Computed values

CdFeCl4 [C2/m], nanosheet, 2 layers / PBE / net spin moment 0.67 μB per atom
Co2Pt3Ni (100) surface [C2/m], 19.6 Å film / PBEsol / net spin moment 0.89 μB per atom
alpha-Tb (0001) surface, 5.6 Å film / LDA / net spin moment 6.10 μB per atom
rock salt CrN (110) surface, 4.3 Å film / WC (remark: not the ground state) / net spin moment 1.05 μB per atom
Co2Pd (11-20) surface [P-3m1], 3.9 Å film / r2SCAN / net spin moment 1.46 μB per atom
CrPS4 [C2/m], nanosheet, 2 layers / r²SCAN+rVV10 / net spin moment 0.50 μB per atom
FePdSn3Pb [C2] / PBEsol / net spin moment 0.25 μB per atom
Heusler MnCo2Sb (110) surface [Fm-3m], 6.3 Å film / PBEsol / net spin moment 1.19 μB per atom
CoNiSi2 (110) surface [Pmm2], 6.6 Å film / PBE / net spin moment 0.01 μB per atom
Co2Ni2Cu, (001) slab, about 12 Å thick (on the ordered crystal's own axes), with Ru for the outermost Co / PBE / net spin moment 0.55 μB per atom
MgO, (10-10) slab, about 14 Å thick, with Ni for the outermost Mg / PBEsol / net spin moment 0.20 μB per atom
ScTaFeCo (110) surface [P4mm], 6.5 Å film / r2SCAN (remark: doubtful) / net spin moment 0.39 μB per atom
CoFe (001) surface [Imma], 4.0 Å film / PBEsol / net spin moment 2.23 μB per atom
RhPd, (110) slab, about 8 Å thick ({100} on the underlying cubic axes), with Fe for the outermost Pd / PBE / net spin moment 1.13 μB per atom
Fe2O3 [R-3c], (0001) surface, 4.4 Å film / r²SCAN+rVV10 / net spin moment 1.72 μB per atom
VCo2Si (110) surface [Fm-3m], 8.0 Å film / PBE / net spin moment 0.27 μB per atom